{"compound": "CdBe3Te4", "space_group": "R3m", "method": "r²SCAN+D3(BJ)-ATM", "average high-frequency dielectric constant": 7.126, "zero-frequency electronic refractive index (directional average)": 2.669, "Δn (ne − no)": 0.074}
{"compound": "Ga₄CO₄", "space_group": "I4̄", "method": "r²SCAN+D3(BJ)-ATM", "average high-frequency dielectric constant": 4.087, "zero-frequency electronic refractive index (directional average)": 2.022, "Δn (ne − no)": 0.043}
{"compound": "yttrium niobate", "space_group": "P2/c", "method": "PBEsol", "average high-frequency dielectric constant": 4.983, "zero-frequency electronic refractive index (directional average)": 2.232}
{"compound": "AgAuPbO2", "space_group": "C2/c", "method": "PBEsol", "remark": "doubtful", "average high-frequency dielectric constant": 9.027, "zero-frequency electronic refractive index (directional average)": 3.005}